First-principles data

r²SCAN predicts that Y3ZrIr2Rh2 [P4/mmm] (4 + 4 superlattice) (remark: doubtful: differences from other cells or methods may come from unequal k-meshes, smearings or other settings) has an electronic density of states near the Fermi level (within about 0.4 eV) of 0.430 states/eV per atom. GGA-PBEsol gives Zn2VSe2S2 [P-4, no. 81] (2/2 SL) an electronic density of states near the Fermi level (within about 0.4 eV) of 0.318 states/eV per atom, a spin polarisation near the Fermi level of 89.93 % and a maximum atom-resolved spin moment of 1.051 Bohr magnetons. SevenNet-l3i5 (machine-learned potential) predicts that LaTeO [Cmce, no. 64] has an average volume per atom of 23.7 Å³ per atom. r2SCAN+rVV10 predicts that Al2B2N3Sb [R3m, no. 160] has an average volume per atom of 11.3 Å³ per atom. r²SCAN predicts that Co4LiGaGe2 [P4/nmm, no. 129] (2/2 SL) has an electronic density of states near the Fermi level (within about 0.4 eV) of 0.418 states/eV per atom, a spin polarisation near the Fermi level of 26.09 % and a maximum atom-resolved spin moment of 0.637 Bohr magnetons. r2SCAN+D3(BJ) predicts that ZrSnSSe3 [Cm, no. 8] has a cell length a of 13.93 angstrom, a lattice parameter b of 3.761 angstrom, a c-axis length of 6.594 angstrom, a density of 5.198 g/cm³, a mean nearest-neighbour distance of 2.619 angstrom and a conventional unit-cell parameter β of 117.6 degrees. HSE gives K2InCuCl6 [Fm-3m] a calculated band gap E_g of 1.22 eV. GGA-PBEsol predicts that Ni2CuPb [Pmmn] has a ΔE_f of 0.12 eV atom⁻¹. HSE12 predicts that CaRhSi [P4/nmm, no. 129] has a calculated band gap E_g of 0.00 eV. r2SCAN+rVV10 predicts that a sheet of SnAt2 has an E_vac − E_CBM of 3.75 eV. GGA-PBEsol predicts that FeCoC [P2/m, no. 10] (1/1 SL) has a ΔE_f of 0.00 eV atom⁻¹. HSE predicts that PuRh3B2 [P6/mmm, no. 191] has a calculated band gap E_g of 0.00 eV.